{"formula": "Ti2Ge", "sg": "P31m", "case": "Zn substituting for Ge (site 1 of 2), 1 in 9", "xc": "mBEEF", "remark": "doubtful: it includes the strain energy of another functional's geometry", "energy of substitution [eV]": 1.98}
{"formula": "AlB2-type TiB2", "sg": "P6/mmm, hexagonal", "case": "Rh_Ti, 1-in-8 replacement", "xc": "r²SCAN-L", "energy of substitution [eV]": 4.01}
{"formula": "NiPd2Si4", "sg": "C2/m", "xc": "r²SCAN", "DOS within ~0.4 eV of EF [states/eV per atom]": 0.294, "mixing energy relative to Pd3Si4 and Ni3Si4 in the C2/m structure [meV atom⁻¹]": 3.997}
{"formula": "ZrSnS2Te2", "sg": "P-3m1, trigonal", "xc": "r²SCAN+D3(BJ)", "DOS within ~0.4 eV of EF [states/eV per atom]": 0.377}
{"formula": "VPt8", "sg": "I4/mmm", "case": "(110) surface, 5.9 Å film", "xc": "HSE06", "calculated band gap [eV]": 0.00}
{"formula": "V6Pd3Ni2Ag", "sg": "C2/m, monoclinic", "xc": "r²SCAN", "DOS within ~0.4 eV of EF [states/eV per atom]": 0.939, "G_VRH [GPa]": 85.09, "Young's modulus (Voigt–Reuss–Hill average) [GPa]": 224.4, "mixing energy relative to V2PdAg and V2PdNi in the P4/mmm structure [meV atom⁻¹]": 15.09, "Poisson's ratio (Voigt–Reuss–Hill average)": 0.319, "aggregate compressional wave velocity VP [km s⁻¹]": 6.014}
{"formula": "B2 CoFe", "sg": "Pm-3m", "xc": "r²SCAN", "remark": "doubtful: two programs disagree under PBEsol", "DOS within ~0.4 eV of EF [states/eV per atom]": 0.460}
{"formula": "Pd2Si", "sg": "Fm-3m", "case": "Bi substituting for Si, 1 in 8", "xc": "r²SCAN", "DOS within ~0.4 eV of EF [states/eV per atom]": 0.499}
{"formula": "SnGe2SiO8", "sg": "P2/m, monoclinic", "case": "neutral V_Si, 48-atom cell, chemical potentials of the pure elements", "xc": "SevenNet-l3i5 (machine-learned potential)", "formation energy E_f [eV]": 13.36}
{"formula": "B2PSb", "sg": "R3m", "xc": "rSCAN", "remark": "doubtful: it includes the strain energy of another functional's geometry", "formation energy from the elements [eV atom⁻¹]": 0.09}
{"formula": "La2PdCu3Al4", "sg": "P-4m2, tetragonal", "case": "Si_Al (site 1 of 3), 1-in-16 replacement", "xc": "r²SCAN", "energy of substitution [eV]": -0.22}
{"formula": "IrRh2Al4", "sg": "Cmmm, orthorhombic", "xc": "HSE06", "DOS within ~0.4 eV of EF [states/eV per atom]": 0.285, "G_VRH [GPa]": 84.42, "Young's modulus (Voigt–Reuss–Hill average) [GPa]": 220.0, "Poisson's ratio (Voigt–Reuss–Hill average)": 0.303, "aggregate compressional wave velocity VP [km s⁻¹]": 6.030, "speed of sound (shear waves, polycrystal) [km s⁻¹]": 3.206}